Computed values

rhombohedral Lu2PtB3C3Bi in R3 was studied in HSE06, where its calculated least direct gap equals 0.32 eV. monoclinic lithium tetrafluoroaluminate in P21/c was studied in HSE06, where its calculated least direct gap equals 10.28 eV. triclinic AlInCu2SeS3 in P1 was studied in r2SCAN, where its calculated least direct gap equals 1.03 eV. Within HSE06, orthorhombic bismuth pyrotitanate in Ima2 is found to have a calculated least direct gap of 3.97 eV. When Bi2Ti2O7 (pyrochlore, Fd-3m) is measured, the band gap is 2.8 eV (approximate). Within HSE06, monoclinic Ta2Ti2O9 in C2/m is found to have a calculated least direct gap of 4.48 eV. monoclinic Ta7Cu6LuO22 in C2 was studied in PBEsol, where its calculated least direct gap equals 1.37 eV. rhombohedral ordered Cd0.5Zn0.5S in R3m was studied in HSE06+D3, where its calculated least direct gap equals 2.52 eV, its density equals 4.61 g/cm³ and its energy above competing phases equals 31 meV/atom. Within HSE06, RbK3PbGe3 in P-43n is found to have a calculated least direct gap of 1.46 eV. monoclinic AlCP2N3 in P21/m was studied in r2SCAN, where its calculated least direct gap equals 2.63 eV. triclinic Ta4Na3KSi8O28 in P1 was studied in HSE06, where its calculated least direct gap equals 5.56 eV and its calculated band gap with spin-orbit coupling equals 5.44 eV. triclinic Mg2Ga2C5N10 in P-1 was studied in r2SCANh, where its calculated least direct gap equals 4.12 eV and its density equals 3.07 g/cm³. Within HSE06, rhombohedral TcLu6O12 in R-3 is found to have a calculated least direct gap of 1.55 eV.